r2SCAN+rVV10 gives the (100) surface of Sr2Ca2SbAsO (I4mm) (ending in Sr2Ca2SbAsO over Sr2Ca2SbAsO) a surface energy γ of 1.12 J m-2.

r2SCAN+rVV10 predicts that the (100) facet of monoclinic F3OV (P21/c, No. 14) (outermost layer F, subsurface O) has a surface energy γ of 0.13 J m-2.

DFT-r2SCAN predicts that the (111) facet of monoclinic Ca2GaNbO6 (C2/m, No. 12) (outermost layer half a layer of O, subsurface half a layer of O and O) has a surface energy γ of 1.28 J m-2.

r2SCAN+rVV10 gives the (001) surface of Al2SbAs (I-42d) (ending in half a plane of Al over SbAs) a surface energy γ of 1.11 J m-2.

DFT-r2SCAN gives the (001) facet of monoclinic Rh2Sc3Y2 (C2/m, No. 12) (outermost layer half a layer of Sc, subsurface Y) a surface energy γ of 1.19 J m-2.

DFT-r2SCAN gives the (100) facet of cubic BaLaRh4 (F-43m, No. 216) (outermost layer half a layer of La, subsurface 2 Rh) a surface energy γ of 1.17 J m-2.

r2SCAN+U gives the (001) surface of AgCrF4 (P21/c) (ending in F over F and AgCr) a surface energy γ of 0.82 J m-2.

DFT-r2SCAN predicts that the (10-10) facet of hexagonal CuInNd (P-62m, No. 189) (outermost layer half a layer of CuInNd, subsurface In) has a surface energy γ of 1.25 J m-2.

DFT-r2SCAN gives the (100) facet of orthorhombic B4H16NaY (C2221, No. 20) (outermost layer half a layer of H, subsurface 2 H (out of B2H2), 2 B (out of B2H2), 2 H, half a layer of H and 2 H) a surface energy γ of 0.09 J m-2.

r2SCAN+rVV10 gives the (100) facet of tetragonal Ca4GeSe5 (I4, No. 79) (outermost layer half a layer of GeSe, subsurface CaSe) a surface energy γ of 0.62 J m-2.

r2SCAN+rVV10 predicts that the (10-1) facet of monoclinic In4P6S18 (P21/c, No. 14) (outermost layer S (out of In2P2S6), subsurface PS3 (out of InP2S6), InPS3 (out of InP2S6), In2P2S5 (out of In2P2S6) and InP2S6) has a surface energy γ of 0.31 J m-2.

DFT-r2SCAN gives the (101) facet of tetragonal AsBSi2 (I-42d, No. 122) (outermost layer half a layer of Si, subsurface As) a surface energy γ of 1.54 J m-2.

r2SCAN+rVV10 predicts that the (010) facet of monoclinic C8H12Li2N2O13 (P21/m, No. 11) (outermost layer 2 H, subsurface C2HO2) has a surface energy γ of 0.40 J m-2.

DFT-r2SCAN predicts that the (02-27) surface of Ba3Sc4O9 (R-3m) (ending in Ba3Sc4O9 over Ba3Sc4O9) has a surface energy γ of 1.09 J m-2.

DFT-r2SCAN predicts that the (310) facet of tetragonal Nb5Te4 (I4/m, No. 87) (outermost layer Te, subsurface Nb, Te and Nb) has a surface energy γ of 0.38 J m-2.

r2SCAN+rVV10 gives the (001) facet of tetragonal F4Sn (I4/mmm, No. 139) (outermost layer half a layer of F, subsurface SnF2) a surface energy γ of 0.29 J m-2.

r2SCAN+U gives the (011) facet of inverse spinel Ga2NiO4 (Imma, No. 74) (outermost layer half a layer of Ni2Ga, subsurface O) a surface energy γ of 2.10 J m-2.

DFT-r2SCAN predicts that the (001) facet of tetragonal LuNi2Si2 (I4/mmm, No. 139) (outermost layer half a layer of Lu, subsurface Si) has a surface energy γ of 2.07 J m-2.

DFT-r2SCAN gives the (100) facet of monoclinic AlNbO4 (C2/m, No. 12) (outermost layer O, subsurface Nb) a surface energy γ of 1.28 J m-2.

DFT-r2SCAN gives the (010) facet of orthorhombic Cu2La2O5 (Pbam, No. 55) (outermost layer O, subsurface La) a surface energy γ of 0.72 J m-2.

DFT-r2SCAN gives the (110) facet of L12 InZr3 (outermost layer half a layer of ZrIn, subsurface 2 Zr) a surface energy γ of 1.86 J m-2.

r2SCAN+U gives the (10-17) surface of Ba2La2NiTe2O12 (R-3) (ending in O over O, half a plane of Ni, BaLa, TeO, O and O) a surface energy γ of 0.92 J m-2.

DFT-r2SCAN predicts that the (101) surface of Sr3SiO5 (I4/mcm) (ending in half a plane of O over O and Sr) has a surface energy γ of 1.02 J m-2.

DFT-r2SCAN gives the (10-10) facet of hexagonal LiO2Ta (P63/mmc, No. 194) (outermost layer Ta (out of TaO2), subsurface 2 O (out of TaO2) and 2 Li) a surface energy γ of 1.91 J m-2.